Relaxed structures from a DFT study of the reaction H2Se(g) → SeH* + H* (dissociative adsorption; SeH goes to the Ga atom and H to the Sb atom) at two bonded surface atoms (bare Ga and bare Sb) on clean GaSb(110)

They can include metastable forms and reference structures, such as a clean host or a free molecule. Learned potentials proposed many of the starting structures, and made any amorphous part.

A slab (Ga30H14Sb30Se), relaxed in r2SCAN+rVV10 with the first 24 atoms held:
75
Lattice="12.9505 0 0 0 12.2098 0 0 0 25" pbc="T T F"
H 2.158 3.586 6
H 6.475 3.586 6
H 10.792 3.586 6
H 2.158 9.691 6
H 6.475 9.691 6
H 10.792 9.691 6
H 0 0.906 6.123
H 4.317 0.906 6.123
H 8.634 0.906 6.123
H 0 7.011 6.123
H 4.317 7.011 6.123
H 8.634 7.011 6.123
Ga 0 0 7.404
Ga 4.317 0 7.404
Ga 8.634 0 7.404
Sb 2.158 4.579 7.404
Sb 6.475 4.579 7.404
Sb 10.792 4.579 7.404
Ga 0 6.105 7.404
Ga 4.317 6.105 7.404
Ga 8.634 6.105 7.404
Sb 2.158 10.684 7.404
Sb 6.475 10.684 7.404
Sb 10.792 10.684 7.404
Ga 2.157 2.972 9.52
Ga 6.478 2.974 9.521
Ga 10.792 2.973 9.518
Ga 2.163 9.073 9.514
Ga 6.471 9.072 9.514
Ga 10.793 9.074 9.517
Sb -0.001 1.447 9.574
Sb 4.319 1.45 9.573
Sb 8.635 1.447 9.572
Sb 4.317 7.544 9.575
Sb 0.002 7.551 9.576
Sb 8.633 7.551 9.576
Sb 2.158 4.474 11.714
Sb 6.478 4.474 11.713
Sb 10.794 4.475 11.71
Ga 0.002 6.01 11.706
Ga 4.317 6.004 11.7
Ga 8.635 6.008 11.705
Sb 2.162 10.585 11.699
Sb 6.475 10.585 11.699
Sb 10.793 10.579 11.708
Ga 0 12.112 11.699
Ga 4.318 12.122 11.704
Ga 8.635 12.112 11.697
Sb 0.012 1.465 13.839
Sb 4.317 1.486 13.843
Sb 8.627 1.464 13.837
Sb 4.318 7.534 13.836
Ga 10.793 2.991 13.931
Sb 0.007 7.56 13.858
Sb 8.629 7.559 13.857
Ga 2.178 9.088 13.904
Ga 6.457 9.089 13.905
Ga 10.792 9.091 13.926
Ga 2.156 3.028 13.961
Ga 6.48 3.026 13.959
Ga 0.009 5.558 15.546
Ga 8.63 5.553 15.542
Ga 4.318 11.696 15.513
Ga 8.667 11.682 15.521
Ga 12.922 11.684 15.522
Ga 4.321 5.753 15.77
Sb 2.154 10.405 16.238
Sb 6.483 10.406 16.239
Sb 2.17 4.287 16.296
Sb 6.469 4.282 16.294
Sb 10.795 4.264 16.278
Sb 10.794 10.361 16.288
H 5.374 8.265 17.445
H 3.271 8.257 17.451
Se 4.327 7.302 17.916

A slab (Ga30H14Sb30Se), relaxed in r2SCAN+rVV10 with the first 24 atoms held:
75
Lattice="12.9505 0 0 0 12.2098 0 0 0 25" pbc="T T F"
H 2.158 3.586 6
H 6.475 3.586 6
H 10.792 3.586 6
H 2.158 9.691 6
H 6.475 9.691 6
H 10.792 9.691 6
H 0 0.906 6.123
H 4.317 0.906 6.123
H 8.634 0.906 6.123
H 0 7.011 6.123
H 4.317 7.011 6.123
H 8.634 7.011 6.123
Ga 0 0 7.404
Ga 4.317 0 7.404
Ga 8.634 0 7.404
Sb 2.158 4.579 7.404
Sb 6.475 4.579 7.404
Sb 10.792 4.579 7.404
Ga 0 6.105 7.404
Ga 4.317 6.105 7.404
Ga 8.634 6.105 7.404
Sb 2.158 10.684 7.404
Sb 6.475 10.684 7.404
Sb 10.792 10.684 7.404
Ga 2.157 2.973 9.52
Ga 6.478 2.973 9.521
Ga 10.792 2.973 9.518
Ga 2.163 9.073 9.515
Ga 6.471 9.072 9.513
Ga 10.793 9.074 9.517
Sb -0.001 1.448 9.574
Sb 8.635 1.447 9.572
Sb 4.318 1.451 9.572
Sb 4.317 7.544 9.576
Sb 0.002 7.551 9.576
Sb 8.634 7.551 9.576
Sb 2.157 4.474 11.714
Sb 6.479 4.474 11.713
Sb 10.796 4.473 11.711
Ga 0.002 6.01 11.706
Ga 4.318 6.002 11.7
Ga 8.637 6.006 11.704
Sb 2.16 10.587 11.7
Sb 6.475 10.586 11.697
Sb 10.795 10.58 11.708
Ga 0 12.115 11.7
Ga 4.317 12.123 11.702
Ga 8.636 12.112 11.697
Sb 0.013 1.459 13.847
Sb 4.317 1.485 13.841
Sb 8.628 1.46 13.84
Sb 4.31 7.542 13.832
Ga 10.796 2.987 13.934
Sb 0.007 7.561 13.856
Sb 8.629 7.562 13.852
Ga 2.172 9.097 13.909
Ga 6.455 9.089 13.902
Ga 10.792 9.093 13.926
Ga 2.156 3.024 13.959
Ga 6.482 3.02 13.955
Ga 0.01 5.562 15.545
Ga 8.635 5.559 15.536
Ga 4.307 11.694 15.511
Ga 8.677 11.676 15.525
Ga 12.948 11.67 15.525
Ga 4.315 5.756 15.755
Sb 6.479 10.41 16.232
Sb 2.17 4.287 16.293
Sb 6.469 4.294 16.281
Sb 10.796 4.266 16.277
Sb 2.166 10.382 16.26
Sb 10.806 10.358 16.289
H 5.234 8.398 17.406
Se 4.237 7.387 17.9
H 5.294 6.627 18.589

A slab (Ga30H14Sb30Se), relaxed in r2SCAN+rVV10 with the first 24 atoms held:
75
Lattice="12.9505 0 0 0 12.2098 0 0 0 25" pbc="T T F"
H 2.158 3.586 6
H 6.475 3.586 6
H 10.792 3.586 6
H 2.158 9.691 6
H 6.475 9.691 6
H 10.792 9.691 6
H 0 0.906 6.123
H 4.317 0.906 6.123
H 8.634 0.906 6.123
H 0 7.011 6.123
H 4.317 7.011 6.123
H 8.634 7.011 6.123
Ga 0 0 7.404
Ga 4.317 0 7.404
Ga 8.634 0 7.404
Sb 2.158 4.579 7.404
Sb 6.475 4.579 7.404
Sb 10.792 4.579 7.404
Ga 0 6.105 7.404
Ga 4.317 6.105 7.404
Ga 8.634 6.105 7.404
Sb 2.158 10.684 7.404
Sb 6.475 10.684 7.404
Sb 10.792 10.684 7.404
Ga 2.157 2.974 9.521
Ga 6.476 2.974 9.52
Ga 10.792 2.974 9.519
Ga 2.161 9.076 9.517
Ga 6.472 9.076 9.517
Ga 10.793 9.076 9.518
Sb -0.001 1.448 9.573
Sb 4.316 1.45 9.574
Sb 8.635 1.449 9.572
Sb 4.316 7.547 9.573
Sb 0.001 7.55 9.576
Sb 8.633 7.552 9.576
Sb 2.157 4.474 11.714
Sb 6.475 4.473 11.713
Sb 10.79 4.475 11.711
Ga 0 6.008 11.705
Ga 4.316 6.004 11.696
Ga 8.632 6.009 11.704
Sb 2.16 10.587 11.704
Sb 6.474 10.59 11.701
Sb 10.794 10.583 11.707
Ga 0.001 12.118 11.701
Ga 4.315 12.125 11.707
Ga 8.636 12.115 11.698
Sb 0.007 1.465 13.847
Sb 8.627 1.454 13.847
Sb 4.318 7.548 13.825
Sb 4.315 1.472 13.858
Ga 6.48 3.009 13.947
Ga 10.79 2.99 13.931
Sb 0.003 7.566 13.85
Sb 8.629 7.565 13.851
Ga 2.172 9.097 13.915
Ga 6.46 9.097 13.908
Ga 10.791 9.1 13.926
Ga 2.157 3.021 13.958
Ga 0.003 5.569 15.537
Ga 8.636 5.563 15.533
Ga 4.306 11.672 15.526
Ga 8.64 11.662 15.525
Ga 12.933 11.672 15.52
Ga 4.332 5.745 15.73
Sb 2.172 4.306 16.288
Sb 6.475 4.284 16.278
Sb 10.795 4.27 16.277
Sb 2.144 10.38 16.266
Sb 6.469 10.375 16.261
Sb 10.79 10.366 16.285
Se 4.371 7.446 17.898
H 5.63 6.895 18.422
H 3.597 6.488 18.708
